Computed values

formula, symmetry, system, functional, remark, result
InGaPSb, "Pmm2, no. 25", -1.5% uniaxial strain along [100], r2SCAN, -, volume 27 Å³/atom
In2PBi, I-42d, on the lattice of In2AsBi, PBEsol, without LO-TO splitting, top optical phonon 275 cm-1